Computed values

crystal	symmetry	system	method	remark	result
InP	-	hydrogen interstitial defect (H_i), charge 0, spin 1/2, about C3v symmetry, nucleus: In with 4 P at 2.55 to 2.56 Å, 4.23 Å from the atom with the most spin, mean of 3 alike	DD-PBE0 on HSE06 geometries	this charge is never the stable one	net spin within the atom's Voronoi cell 0.019 electrons
4H-SiC	-	rhenium atom occupying a silicon lattice site (ReSi), 4H polytype, charge +2, spin 1/2, on the quasi-cubic site of Si, about C1 symmetry, nucleus: Re with 4 C at 1.94 to 1.95 Å, part of the defect and with the most spin	HSE06 hybrid DFT	-	net spin within the atom's Voronoi cell 0.705 electrons; s contribution to the site's PAW-sphere spin magnetisation 0.009 electrons; p-orbital spin population in the atom's PAW sphere -0.001 electrons; d contribution to the site's PAW-sphere spin magnetisation 0.714 electrons
ferroelectric orthorhombic HfO2	-	magnesium-titanium pair (MgHf–TiHf), charge -1, spin 1/2, about C1 symmetry, nucleus: Hf with 7 O at 2.02 to 2.25 Å, 2.25 Å from the atom with the most spin	PBEsol on HSE06 geometries	this charge is never the stable one; the electron may be partly the host's own	net spin within the atom's Voronoi cell -0.008 electrons
diamond cubic Si	Fd-3m	In on Si's site next to Te on Si's site, charge 0, spin 1/2, about C3v symmetry, nucleus: Si with 3 Si at 2.33 to 2.34 Å and 1 Te at 2.61 Å, with the most spin, mean of 3 alike	PBEsol on HSE06 geometries	the cell is far too small for this state	net spin within the atom's Voronoi cell 0.066 electrons
AlN	-	yttrium-vacancy pair (YAl–VN), charge 0, spin 1/2, about Cs symmetry, nucleus: Y with 4 N at 2.16 to 2.85 Å, part of the defect and with the most spin	HSE06 hybrid DFT	-	net spin within the atom's Voronoi cell 0.246 electrons; s contribution to the site's PAW-sphere spin magnetisation 0.004 electrons; p-orbital spin population in the atom's PAW sphere 0.047 electrons; d contribution to the site's PAW-sphere spin magnetisation 0.192 electrons; f-orbital spin population in the atom's PAW sphere 0.007 electrons
hexagonal La2O3	P-3m1	F on O's site next to Hf on La's site, charge -1, spin 1/2, on the O site with 6 La at a mean 2.73 Å, about C1 symmetry, nucleus: Hf with 5 O at 2.04 to 2.13 Å, part of the defect, 4.2 Å from the atom with the most spin	r2SCAN on HSE06 geometries	the cell is far too small for this state	net spin within the atom's Voronoi cell 0.003 electrons
ordered Hf0.5Zr0.5O2	Pc	carbon-silicon pair (CO–SiHf), polar orthorhombic phase, Hf and Zr in alternate (001) planes, charge +1, spin 1/2, on the O site with 2 Hf and 1 Zr at a mean 2.11 Å, about C1 symmetry, nucleus: Hf with 7 O at 2.09 to 2.24 Å, 3.11 Å from the atom with the most spin	r2SCAN on HSE06 geometries	-	net spin within the atom's Voronoi cell 0.009 electrons
quartz (SiO2)	P3221	rhenium atom occupying a silicon lattice site (ReSi), charge +2, spin 1/2, about C2 symmetry, nucleus: Si with 4 O at 1.58 to 1.72 Å, 3.27 Å from the atom with the most spin, mean of 2 alike	DD-PBE0 on HSE06 geometries	-	net spin within the atom's Voronoi cell 0.004 electrons
HfSiO4	I41/amd	titanium-vacancy pair (TiHf–VSi), charge -1, spin 1/2, about C2v symmetry, nucleus: Ti with 6 O at 1.75 to 2.37 Å, part of the defect, 3.43 Å from the atom with the most spin	PBEsol on HSE06 geometries	-	net spin within the atom's Voronoi cell 0.001 electrons
zinc-blende GaAs	F-43m	Si on As's site next to Si on As's site, charge -1, spin 1/2, about C2v symmetry, nucleus: Ga with 2 Si at 2.43 to 2.44 Å and 2 As at 2.46 Å, 2.43 Å from the atom with the most spin	HSE06 hybrid DFT	probably depends on the cell's size	net spin within the atom's Voronoi cell 0.090 electrons; s contribution to the site's PAW-sphere spin magnetisation -0.006 electrons; p-orbital spin population in the atom's PAW sphere 0.089 electrons; d contribution to the site's PAW-sphere spin magnetisation 0.014 electrons
beta-Si3N4	-	rhodium atom occupying a silicon lattice site (RhSi), charge 0, spin 1/2, about Cs symmetry, nucleus: Si with 4 N at 1.69 to 1.74 Å, 3.13 Å from the atom with the most spin, mean of 2 alike	DD-PBE0 on HSE06 geometries	-	net spin within the atom's Voronoi cell 0.010 electrons
C	Fd-3m	Hg on C's site, charge -1, spin 1/2, about C3v symmetry, nucleus: C with 3 C at 1.48 to 1.51 Å and 1 Hg at 1.92 Å, 3.12 Å from the atom with the most spin, mean of 3 alike	r2SCAN on HSE06 geometries	-	net spin within the atom's Voronoi cell 0.046 electrons
baddeleyite (ZrO2)	-	yttrium-yttrium pair (YZr–YZr), charge -1, spin 1/2, about C1 symmetry, nucleus: Y with 7 O at 2.18 to 2.34 Å, part of the defect, 2.34 Å from the atom with the most spin	HSE06 hybrid DFT	this charge is never the stable one	net spin within the atom's Voronoi cell -0.006 electrons; s contribution to the site's PAW-sphere spin magnetisation -0.001 electrons; p-orbital spin population in the atom's PAW sphere -0.004 electrons; d contribution to the site's PAW-sphere spin magnetisation -0.008 electrons
cassiterite (SnO2)	-	aluminum-tantalum pair (AlSn–TaSn), charge +1, spin 1/2, about Cs symmetry, nucleus: Sn with 6 O at 2.01 to 2.21 Å, 2.21 Å from the atom with the most spin	DD-PBE0 on HSE06 geometries	-	net spin within the atom's Voronoi cell -0.006 electrons
zinc-blende Si0.5Ge0.5	-	silver atom occupying a silicon lattice site (AgSi), an ordered alloy, charge +1, spin 1, about Cs symmetry, nucleus: Si with 4 Ge at 2.40 Å, 10.05 Å from the atom with the most spin, mean of 2 alike	DD-PBE0 on HSE06 geometries	-	net spin within the atom's Voronoi cell 0.017 electrons
h-BN	-	carbon-oxygen pair (CN–ON), at the measured lattice, charge +1, spin 1/2, about Cs symmetry, nucleus: C with 3 B at 1.49 to 1.52 Å, part of the defect and with the most spin	r2SCAN on HSE06 geometries	-	net spin within the atom's Voronoi cell 0.575 electrons